DFT results

Compound	Symmetry	Functional	Remark	Computed band-gap energy [eV]
Mn6GaSn	P-6m2	LDA	not the ground state	0.00